DFT results

r²SCAN predicts that dilute-limit Cu incorporation in Sc2HfNbC2N2 (Cmmm, No. 65) has a solution energy of Cu of 3.19 eV, a heat of solution of copper at its solubility limit of 3.19 eV, a ΔV_rel(Cu) of 9.6 Å^3 and an enthalpy of solution at saturation relative to that from the pure element of 0.00 eV.
r²SCAN gives a dilute Cu solute in Zr5CN4 (R-3m) a solution energy of Cu of 2.58 eV, a heat of solution of copper at its solubility limit of 2.58 eV, a ΔV_rel(Cu) of -1.9 Å^3 and an enthalpy of solution at saturation relative to that from the pure element of 0.00 eV.
r²SCAN predicts that a dilute Cu solute in Ti8C2N5 (Immm) has a solution energy of Cu of 3.31 eV, a heat of solution of copper at its solubility limit of 3.31 eV, a ΔV_rel(Cu) of -0.2 Å^3 and an enthalpy of solution at saturation relative to that from the pure element of 0.00 eV.
r²SCAN gives dilute-limit Cu incorporation in L21 Co2FeGe a solution energy of Cu of 0.21 eV, a heat of solution of copper at its solubility limit of 0.21 eV, a ΔV_rel(Cu) of -3.8 Å^3 and an enthalpy of solution at saturation relative to that from the pure element of 0.00 eV.
r²SCAN predicts that dilute-limit Cu incorporation in Ti3WC4 (P63/mmc, No. 194) has a solution energy of Cu of 3.59 eV, a heat of solution of copper at its solubility limit of 3.59 eV, a ΔV_rel(Cu) of 8.9 Å^3 and an enthalpy of solution at saturation relative to that from the pure element of 0.00 eV.
GGA-PBEsol predicts that dilute-limit Cu incorporation in VW3C4 (P63/mmc, No. 194) has a solution energy of Cu of 2.36 eV, a heat of solution of copper at its solubility limit of 2.36 eV, a ΔV_rel(Cu) of 0.7 Å^3 and an enthalpy of solution at saturation relative to that from the pure element of 0.00 eV.
r²SCAN gives a dilute Cu solute in HfTiTaC2N (P63mc) a solution energy of Cu of 2.63 eV, a heat of solution of copper at its solubility limit of 2.63 eV, a ΔV_rel(Cu) of -2.4 Å^3 and an enthalpy of solution at saturation relative to that from the pure element of 0.00 eV.
r²SCAN predicts that a dilute Cu solute in UCo2B2 (I4/mmm) has a solution energy of Cu of 1.12 eV, a heat of solution of copper at its solubility limit of 1.12 eV, a ΔV_rel(Cu) of 5.8 Å^3 and an enthalpy of solution at saturation relative to that from the pure element of 0.00 eV.